DFT results

We ran rev-vdW-DF2 on NiO(CH2CHCH2)* → Ni(CH2CHCH2)* + O* on Ni(111) (remark: the saddle has no imaginary mode on a rigid slab) and found that its Ni-O distance in the transition state (breaking bond) is 2.66 Å, its net Bader charge on the adsorbate in the transition state is -0.94 e and its zero-point correction to the forward barrier is -0.03 eV.